DFT results

[r2SCAN+rVV10] monoclinic Rb2NaVI6 [C2/m, monoclinic]: calculated direct gap Eg^dir = 0.86 eV
[GGA-PBE] orthorhombic barium chloroiodide (BaICl) [Pnma, orthorhombic]: formation energy from the elements = -2.25 eV per atom
[HSE] tetragonal Ra2SnO4 [I4/mmm, tetragonal]: volume = 17.3 Å^3/atom
[PBE+U] MnSnO4 [P2/c]: volume = 10.9 Å^3/atom
[r²SCAN] rhombohedral Li3CuW2O8 [R-3m, rhombohedral]: crystallographic density Dx = 6.28 g/cm³, decomposition energy ΔEd (compound minus competing phases) = 66 meV atom⁻¹, atomization energy per atom = 5.52 eV per atom
[r²SCAN] Heusler Rh2CuSn: K0 = 200 GPa
[r²SCAN] LuGaO2 [P63/mmc]: total magnetic moment per atom = 0.00 μB per atom
[r²SCAN] orthorhombic europium(III) bromide (EuBr3) [Cmcm, orthorhombic]: maximum local magnetic moment = 6.37 μB, magnetization = 0.56 T, magnitude of the spin polarization at the Fermi level = 83 %, energetic preference for ferromagnetism over the lowest-lying alternative ordering = 1 meV per magnetic atom
[r²SCAN] tetragonal SrLaNiO4 [I4mm, tetragonal]: volume = 12.9 Å^3/atom
[vdW-DF3-opt2] rhombohedral Au3SBr [R3m, rhombohedral]: formation energy from the elements = 0.06 eV per atom
[r2SCAN+rVV10] orthorhombic CdV2O5 [Pmmn, orthorhombic]: formation energy from the elements = -2.35 eV per atom
[HSE] tetragonal CuZn2GaTe4 [I-4, tetragonal]: calculated direct gap Eg^dir = 1.54 eV
[r2SCAN+U] rhombohedral Fe3VO6 [R-3, rhombohedral]: maximum local magnetic moment = 3.89 μB, magnetization = 0.34 T, energetic preference for ferromagnetism over the lowest-lying alternative ordering = -218 meV per magnetic atom
[HSE] orthorhombic lithium orthoniobate (Li3NbO4) [Pmn2_1, orthorhombic]: calculated direct gap Eg^dir = 7.27 eV, crystallographic density Dx = 3.28 g/cm³, decomposition energy ΔEd (compound minus competing phases) = -27 meV atom⁻¹
[r²SCAN] Ba5Sr [P63/mmc]: crystallographic density Dx = 3.31 g/cm³, atomization energy per atom = 1.96 eV per atom
[r²SCAN] monoclinic PbAuI3 [C2/m, monoclinic]: total magnetic moment per atom = 0.00 μB per atom